DFT-r2SCAN gives Sc2Al2Ge2C (I4/mmm, No. 139) a free-carrier plasma frequency of 2.65 eV, an rms Fermi velocity ⟨v_F²⟩^(1/2) of 6.37 ×10⁵ m/s, a ρλ of 47.0 ×10⁻¹⁶ Ω m², a minimum unscreened plasma frequency of 2.50 eV, a maximum plasma frequency of 2.73 eV and a ρ0λ along the best axis of 44.0 ×10⁻¹⁶ Ω m².